{"compound": "D024 TiPt3", "space_group": "P63/mmc", "system": "Pd substituting for Pt (site 1 of 2), 1 in 24", "method": "HSE06", "density of states within about 0.4 eV of the Fermi level [states/eV per atom]": 0.239}